Calculated properties

formula & space group & system & functional & remark & energy of formation [eV] \\
\hline
MnRhNiGa & F-43m & neutral Rh vacancy, 32-atom cell, from the pure elements & r2SCAN & - & 1.26 \\
tetragonal UMn$_{4}$P$_{2}$ (uranium manganese phosphide) & P4$_{2}$/mnm & $\mathrm{V_{U}}^{0}$ defect, 28-atom cell, μ$_{i}$ = μ$_{i}$(pure element) & r2SCAN & doubtful: it includes the strain energy of another functional's geometry & 0.45 \\
Mg3CdZn3O7 & Cm & neutral Zn vacancy (site 3 of 3), 28-atom cell, from the pure elements & LDA & doubtful: it includes the strain energy of another functional's geometry & 6.69 \\
ScBiSb2Se6 & - & neutral Sb vacancy (3-fold site) in a sheet, 20-atom cell, from the pure elements & r2SCAN+rVV10 & doubtful: it includes the strain energy of another functional's geometry & 2.53 \\
Sr2AlBiO6 & I4/m & neutral Sr vacancy, 30-atom cell, from the pure elements & r2SCAN+D4 & - & 10.08 \\
triclinic La6 S1 Sn2 Te3 & P$\bar{1}$ & $\mathrm{H_{i}}^{0}$ defect, 36-atom cell, μ$_{i}$ = μ$_{i}$(pure element) & r2SCAN & - & -0.30 \\
trigonal intermetallic Pd$_{7}$Au$_{2}$ & P$\bar{3}$1m & $\mathrm{Pd_{Au}}^{0}$ defect, supercell of 27 atoms, under gold-rich conditions & PBEsol & - & 0.15 \\
cubic intermetallic Nb$_{6}$FeRh & Pm$\bar{3}$ & $\mathrm{V_{Fe}}^{0}$ defect, 32-atom cell, μ$_{i}$ = μ$_{i}$(pure element) & r2SCAN+rVV10 & - & 2.92 \\
tetragonal intermetallic V$_{3}$Mo$_{2}$Rh & P4/mmm & $\mathrm{Vac_{Mo}}^{0}$ defect, 24-atom cell, μ$_{i}$ = μ$_{i}$(pure element) & r2SCAN & doubtful & 3.21 \\
rhombohedral intermetallic Fe$_{6}$IrGa & R$\bar{3}$m & $\mathrm{V_{Fe}}^{0}$ defect (next to 4 Fe, 3 Ga and 1 Ir), 32-atom cell, μ$_{i}$ = μ$_{i}$(pure element) & r2SCAN+rVV10 & - & 1.51 \\
Pt12PdIn3 & P4/mmm & neutral In vacancy (site 2 of 2), 32-atom cell, from the pure elements & r2SCAN+SOC & doubtful: it includes the strain energy of another functional's geometry & 2.67 \\
trigonal C1 Hf2 N2 Ti1 & P$\bar{3}$m1 & $\mathrm{V_{Hf}}^{0}$ defect, 24-atom cell, μ$_{i}$ = μ$_{i}$(pure element) & r2SCAN & - & 5.29 \\
hexagonal C1 Mo1 N1 Nb1 & P$\bar{6}$m2 & $\mathrm{V_{Mo}}^{0}$ defect, 32-atom cell, μ$_{i}$ = μ$_{i}$(pure element) & PBEsol & - & 4.53 \\
tetragonal CsRbLi$_{2}$Se$_{2}$ (cesium rubidium lithium selenide) & P4mm & $\mathrm{V_{Se}}^{0}$ defect (site 1 of 2), 48-atom cell, μ$_{i}$ = μ$_{i}$(pure element) & PBEsol & - & 4.36 \\
orthorhombic CaZnO$_{2}$ (calcium zinc oxide) & Pnma & $\mathrm{V_{Ca}}^{0}$ defect, 32-atom cell, μ$_{i}$ = μ$_{i}$(pure element) & SevenNet-l3i5 (machine-learned potential) & - & 7.07 \\
BaZrWN4 & P21/m & neutral N vacancy (site 2 of 3), 28-atom cell, from the pure elements & SevenNet-l3i5 (machine-learned potential) & - & 2.74 \\
tetragonal TiNb$_{2}$Sb (titanium niobium antimonide) & P4$_{2}$/mmc & $\mathrm{Sb_{Ti}}^{0}$ defect, 32-atom cell, μ$_{i}$ = μ$_{i}$(pure element) & HSE06 & doubtful: it includes the strain energy of another functional's geometry & 0.67 \\
monoclinic S4 Se4 Sn3 Ti1 & C2 & $\mathrm{Cu_{i}}^{0}$ defect, 24-atom cell, μ$_{i}$ = μ$_{i}$(pure element) & LDA & doubtful: it includes the strain energy of another functional's geometry & -0.93 \\
rhombohedral Hf$_{2}$Zr$_{2}$MoC$_{5}$ (hafnium zirconium molybdenum carbide) & R3m & $\mathrm{Hf_{Zr}}^{0}$ defect (site 1 of 2), 30-atom cell, μ$_{i}$ = μ$_{i}$(pure element) & r2SCAN & doubtful: the cells may differ in a second way, such as a distortion that only some of them made, so their differences needn't come from the stated change & -0.19 \\
trigonal Mo3 S6 Se2 V1 & P3m1 & $\mathrm{Vac_{Mo}}^{0}$ defect (site 2 of 3), 36-atom cell, μ$_{i}$ = μ$_{i}$(pure element) & rVV10 & - & 5.08 \\
orthorhombic Nb1 S6 Se2 W3 & Imm2 & $\mathrm{V_{W}}^{0}$ defect (next to 3 S and 3 Se), 24-atom cell, μ$_{i}$ = μ$_{i}$(pure element) & HSE06+D3(BJ) & doubtful: it includes the strain energy of another functional's geometry & 5.96 \\
Ca2Rh & I4/mcm & neutral Ca vacancy, 24-atom cell, Ca-rich & r2SCAN & - & 2.01 \\
Pd5Bi2 & P-1 & neutral Pd vacancy (site 1 of 4), 28-atom cell, Bi-rich & r2SCAN & - & 0.27 \\
triclinic Hg2 Se2 Te5 Zn5 & P1 & $\mathrm{Hg_{i}}^{0}$ defect, 28-atom cell, μ$_{i}$ = μ$_{i}$(pure element) & SCAN+rVV10 & doubtful: it includes the strain energy of another functional's geometry & 1.58 \\
α-sodium tetrahydroaluminate & - & $\mathrm{V_{H}}^{0}$ defect, 60-atom cell, μ$_{i}$ = μ$_{i}$(pure element) & PET-OMat-S (machine-learned potential) & - & 1.41 \\
orthorhombic HfNb$_{2}$B$_{4}$ (hafnium niobium boride) & Immm & $\mathrm{Hf_{Nb}}^{0}$ defect, 35-atom cell, μ$_{i}$ = μ$_{i}$(pure element) & r2SCAN & - & -0.06 \\
monoclinic As3 Ga7 P4 & Cm & $\mathrm{As_{P}}^{0}$ defect (site 2 of 4), 42-atom cell, μ$_{i}$ = μ$_{i}$(pure element) & MACE-MPA-0+D3(BJ) (machine-learned potential) & - & 0.14 \\
Mg3Pt12Bi & P4/mmm & neutral Pt vacancy (site 1 of 5), 32-atom cell, from the pure elements & HSE06 & doubtful: it includes the strain energy of another functional's geometry & 2.30 \\
trigonal Pt2 Se5 Ta2 Te3 & P3m1 & $\mathrm{Li_{i}}^{0}$ defect, 36-atom cell, μ$_{i}$ = μ$_{i}$(pure element) & r2SCAN+D3(BJ) & - & -1.34 \\
tetragonal intermetallic ScPdAuAg & I$\bar{4}$m2 & $\mathrm{H_{i}}^{0}$ defect, 32-atom cell, μ$_{i}$ = μ$_{i}$(pure element) & PET-OMat-S (machine-learned potential) & - & 0.26 \\
cubic Ba$_{2}$HfZrO$_{6}$ (barium hafnium zirconium oxide) & Fm$\bar{3}$m & $\mathrm{Hf_{i}}^{0}$ defect, 40-atom cell, μ$_{i}$ = μ$_{i}$(pure element) & r2SCAN & doubtful: two programs disagree under PBEsol & 8.29 \\
Zr2PtPdAl2 & P-6m2 & neutral Zr vacancy, 36-atom cell, from the pure elements & PBEsol & - & 2.08 \\